DFT results

Formula & Symmetry & Method & Remark & Formation energy [eV/atom] & expt. \\
\hline
NiAuSn8 & No. 21 & PET-OMat-S (machine-learned potential) & - & -0.10 & - \\
Hf3SiO & No. 63 & GGA-PBEsol & - & -1.50 & - \\
Ti2GeN & No. 166 & r²SCAN & - & -1.22 & - \\
Ba2MgB2O6 & No. 166 & MACE-MPA-0+D3(BJ) (machine-learned potential) & - & -2.98 & - \\
SnTe2 (tin ditelluride) & No. 186 & LDA & doubtful: it includes the strain energy of another functional's geometry & -0.09 & - \\
Ti9Cd3CN2 & No. 164 & GGA-PBEsol & - & -0.79 & - \\
W2SeTe3 & Pm & HSE06+D3(BJ) & doubtful: it includes the strain energy of another functional's geometry & -0.20 & - \\
VO (vanadium(II) oxide) & No. 119 & BEEF-vdW & - & -1.65 & VO (face-centred cubic, Fm-3m): formation enthalpy = -431.8 kJ/mol (298 K) \\
Ba4Mg3Zn & P4/mmm & r2SCAN+SOC & - & -0.08 & - \\
PbTl2Se2O8 & No. 166 & HSE & - & -0.87 & - \\
Na2ZrF6 (disodium hexafluorozirconate) & No. 162 & GGA-PBEsol & - & -3.37 & - \\
Sc2Ru4GaZn & No. 123 & AM05 & doubtful: it includes the strain energy of another functional's geometry & -0.28 & - \\
Ba2IrO4 & I4/mmm & HSE & - & -1.90 & - \\
TiCr2Pt9 & No. 123 & LDA & doubtful: it includes the strain energy of another functional's geometry & -0.42 & - \\
PdCu4Ni2 & P-1 & PET-OMat-S (machine-learned potential) & - & -0.01 & - \\
CoMo2Si2 & No. 12 & PET-OMat-S (machine-learned potential) & - & -0.35 & - \\
ZnGeO3 (zinc metagermanate) & No. 148 & N12 & doubtful: it includes the strain energy of another functional's geometry & -1.55 & - \\
MnCoIn & I4mm & HSE & doubtful: it includes the strain energy of another functional's geometry & -0.10 & - \\
ordered Ta1.5Nb1.5Pt & No. 25 & TM & - & -0.40 & - \\
CaCoRuGe2 & I-4m2 & GGA-PBEsol & - & -0.50 & - \\
RbZn2Br5 & No. 5 & r2SCAN+D3(BJ) & doubtful: it includes the strain energy of another functional's geometry & -1.45 & - \\
SrCoHgGa2 & P4/mmm & LDA & - & -0.36 & - \\
Pt3PdNi4 & No. 25 & HSE & doubtful: it includes the strain energy of another functional's geometry & -0.20 & - \\
Ag2Sn3Pb & No. 224 & PET-OMat-S (machine-learned potential) & - & 0.05 & - \\